First-principles data

- interstitial O near the interface of amorphous HfO2 on amorphous In3GaZn2O8, 1.0 Å into the amorphous HfO2 from interface 1, bonded to 1 In + 2 O at charge +2, bonded to 1 Hf + 1 In + 1 Zn at charge -2: TASK (remark: one site in one model; shallow levels aren't counted) stable charge state at the VBM of amorphous In3GaZn2O8 1 e, defect charge state with the Fermi level at the conduction band edge of amorphous In3GaZn2O8 -2 e
- an O vacancy near the interface of amorphous Al2O3 on amorphous In3GaZn2O8, 1.4 Å into the amorphous In3GaZn2O8 from interface 2, at a site bonded to 1 Ga + 2 In + 1 Zn: TASK (remark: one site in one model; shallow levels aren't counted; a lower structure may be missing) stable charge state at the VBM of amorphous In3GaZn2O8 2 e, defect charge state with the Fermi level at the conduction band edge of amorphous In3GaZn2O8 0.00 e